{"formula": "intermetallic CaZrPt", "sg": "P4/nmm", "xc": "r²SCAN", "elastic constant (C11) [GPa]": 125, "elastic constant (C12) [GPa]": 47.7, "elastic constant (C13) [GPa]": 50.6, "elastic constant (C33) [GPa]": 98.3, "elastic constant (C44) [GPa]": 19.5, "elastic constant (C66) [GPa]": 29.1}
{"formula": "Sc2Co2Sn", "sg": "Cmmm", "xc": "HSE06", "calculated band gap [eV]": 0.0}
{"formula": "copper americium selenide (CuAmSe2)", "sg": "P3m1", "xc": "r²SCAN", "reflectance (450 nm) [%]": 23, "reflectance (550 nm) [%]": 19, "reflectance (633 nm) [%]": 21, "reflectance (650 nm) [%]": 21}
{"formula": "intermetallic BaAu4", "sg": "C2/m", "xc": "r²SCAN", "permittivity at 633 nm (ε1)": -0.70, "permittivity at 633 nm (ε2)": 16}
{"formula": "strontium iridium oxide (Sr2Ir2O7)", "sg": "Imma", "xc": "r²SCAN", "electrons per atom (filled shells, Ir 5d)": 6.4, "band centre from the Fermi level (filled shells, Ir 5d) [eV]": -4.17, "electrons per atom (filled shells, O 2p)": 5.0, "band centre from the Fermi level (filled shells, O 2p) [eV]": -3.66}
{"formula": "CrFe5Pt6", "sg": "Cmmm", "xc": "r²SCAN", "resistivity times mean free path along worst axis [×10⁻¹⁶ Ω m²]": 17.2, "spin polarisation of current [%]": 61}
{"formula": "intermetallic NiPt2Sn4", "sg": "R-3m", "xc": "r²SCAN", "reflectance (450 nm) [%]": 60, "reflectance (550 nm) [%]": 57, "reflectance (633 nm) [%]": 58, "reflectance (650 nm) [%]": 58}
{"formula": "Ni2Fe3Cr(PO4)6", "sg": "R3", "xc": "HSE06", "calculated band gap [eV]": 1.0}
{"formula": "RbPH2", "sg": "C2/c", "xc": "r²SCAN", "electron mass (along b) [m_e]": 0.46, "electron mass (normal to the bc plane) [m_e]": 0.49, "electron mass (along c) [m_e]": 0.81}
{"formula": "ordered Cd0.5Zn0.5Se", "sg": "I-42d", "xc": "r2SCAN+rVV10", "gap slope with pressure [meV/GPa]": 49.0, "calculated gap slope with log volume [eV]": -2.97, "calculated least direct gap slope with log volume [eV]": -2.97, "hydrostatic bulk modulus [GPa]": 60.7}
{"formula": "intermetallic CoPt6In", "sg": "P4/mmm", "xc": "r²SCAN", "formation energy [eV/atom]": -0.3}
{"formula": "intermetallic Ca2CuGa3", "sg": "Pmm2", "xc": "r²SCAN", "absorption of a small sphere in water (400 to 700 nm) [μm²/μm³]": 28, "absorption of a small sphere in water (700 to 1350 nm) [μm²/μm³]": 4.6}
{"formula": "cobalt gallium selenide (CoGa2Se4)", "sg": "P-3m1", "xc": "r2SCAN+rVV10", "mean Bader basin volume (Co) [Å³]": 11.5, "mean Bader basin volume (Ga) [Å³]": 14.8, "mean Bader basin volume (Se) [Å³]": 28.4}
{"formula": "Hf2In2C", "sg": "R-3m", "xc": "r²SCAN", "bulk modulus [GPa]": 111}
{"formula": "Rb2MnSnI6", "sg": "R-3", "xc": "r2SCAN+U+rVV10", "nearest neighbours (Mn–I) [Å]": 2.91, "nearest neighbours (Sn–I) [Å]": 3.13, "nearest neighbours (Rb–I) [Å]": 3.63}
{"formula": "CsRb2Np3O12", "sg": "R-3m", "xc": "r²SCAN", "field gradient Vzz (Cs) [×10²¹ V/m²]": -1.66, "field gradient's asymmetry (Cs)": 0.00, "quadrupole coupling size (Cs) [MHz]": 0.138, "highest NQR line (Cs) [MHz]": 0.030, "field gradient Vzz (Rb) [×10²¹ V/m²]": -2.06, "field gradient's asymmetry (Rb)": 0.00}
{"formula": "SrLa2SnO6", "sg": "R3", "xc": "r²SCAN", "elastic constant (C11) [GPa]": 215, "elastic constant (C12) [GPa]": 115, "elastic constant (C13) [GPa]": 70.6, "elastic constant (C33) [GPa]": 104, "elastic constant (C44) [GPa]": 49.0, "elastic constant (C14) [GPa]": -2.2}
{"formula": "VOF2", "sg": "P1", "xc": "r2SCAN+U shifted to the HSE06 gap", "onset of direct absorption at 1 per μm [eV]": 3.15, "calculated onset above band gap [eV]": 0.08, "onset of direct absorption at 10 per μm [eV]": 3.49, "direct absorption at 589 nm [per μm]": 0.00, "efficiency of an ideal solar cell 0.5 μm thick by direct absorption [%]": 2.9}
{"formula": "cesium lanthanum silver sulfide (CsLa2AgS4)", "sg": "Cmcm", "xc": "r2SCAN+rVV10", "mean Bader basin volume (Cs) [Å³]": 35.3, "mean Bader basin volume (Ag) [Å³]": 20.3, "mean Bader basin volume (La) [Å³]": 21.6, "mean Bader basin volume (S) [Å³]": 31.5}
{"formula": "Y2Mg", "sg": "Cmcm", "xc": "r²SCAN", "plasma frequency [eV]": 2.61, "rms Fermi velocity [×10⁵ m/s]": 2.75, "resistivity times mean free path [×10⁻¹⁶ Ω m²]": 21.2, "lowest plasma frequency [eV]": 2.48, "highest plasma frequency [eV]": 2.86, "resistivity times mean free path along best axis [×10⁻¹⁶ Ω m²]": 17.2}
{"formula": "LaGeF", "sg": "Cmcm", "xc": "r²SCAN", "shear modulus [GPa]": 49.7, "Young's modulus [GPa]": 125, "Poisson ratio": 0.26, "density [g/cm³]": 6.43, "hydrostatic bulk modulus [GPa]": 87.7, "universal anisotropy index": 0.43}
{"formula": "calcium aluminum oxide (CaAl12O19)", "sg": "P6_3/mmc", "xc": "GW (G0W0 from r2SCAN)", "calculated least direct gap [eV]": 7.78, "quasiparticle weight at valence top": 0.81, "quasiparticle weight at conduction bottom": 0.86}
{"formula": "Y4CO3", "sg": "P2/c", "xc": "r²SCAN", "shear modulus [GPa]": 99.9, "Young's modulus [GPa]": 245, "Poisson ratio": 0.23, "density [g/cm³]": 5.95, "hydrostatic bulk modulus [GPa]": 149, "universal anisotropy index": 0.10}
{"formula": "C10H8CoN2S2", "sg": "C2/c", "xc": "r2SCAN+rVV10", "elastic constant (C11) [GPa]": 36.0, "elastic constant (C12) [GPa]": 31.1, "elastic constant (C13) [GPa]": 6.0, "elastic constant (C22) [GPa]": 39.7, "elastic constant (C23) [GPa]": 7.0, "elastic constant (C33) [GPa]": 13.9}
{"formula": "rubidium silver arsenide (Rb5AgAs2)", "sg": "P6_3/mmc", "xc": "r2SCAN + SOC", "valence spin splitting [meV]": 0.00, "valence spin splitting coefficient α [eV Å]": 0.00, "conduction spin splitting [meV]": 0.00, "conduction spin splitting coefficient α [eV Å]": 0.00}
{"formula": "Fe2AsTe3", "sg": "Pm", "xc": "r²SCAN", "electrons per atom (filled shells, Te 5s)": 1.8, "band centre from the Fermi level (filled shells, Te 5s) [eV]": -12.08, "electrons per atom (filled shells, Te 5p)": 4.1, "band centre from the Fermi level (filled shells, Te 5p) [eV]": -3.97}
{"formula": "thallium phosphide (TlP2)", "sg": "P2_1/c", "xc": "r2SCAN+rVV10", "field gradient Vzz (Tl) [×10²¹ V/m²]": -18.9, "field gradient's asymmetry (Tl)": 0.25}
{"formula": "barium yttrium indium oxide (Ba2YInO5)", "sg": "Cmc2_1", "xc": "r²SCAN", "r2SCAN gap without the coupling [eV]": 3.08}
{"formula": "Hf3Pt3Sb4", "sg": "I-43d", "xc": "r²SCAN", "shear modulus [GPa]": 53.7, "Young's modulus [GPa]": 143, "Poisson ratio": 0.33, "density [g/cm³]": 12.8, "hydrostatic bulk modulus [GPa]": 142, "universal anisotropy index": 0.10}
{"formula": "calcium cobalt carbide (Ca4Co3C5)", "sg": "P-1", "xc": "r²SCAN", "elastic constant (C24) [GPa]": 19.3, "elastic constant (C25) [GPa]": -1.4, "elastic constant (C26) [GPa]": 3.0, "elastic constant (C34) [GPa]": 19.8, "elastic constant (C35) [GPa]": 0.7, "elastic constant (C36) [GPa]": -2.9}
{"formula": "PdCrSbO6", "sg": "P4_2nm", "xc": "r2SCAN+U", "electron effective mass [m_e]": 1.10}
{"formula": "intermetallic LaCo2Ga", "sg": "R-3m", "xc": "r²SCAN", "width of hyperbolic range [eV]": 0.00, "mean interband ε2 from 800 to 2500 nm": 32}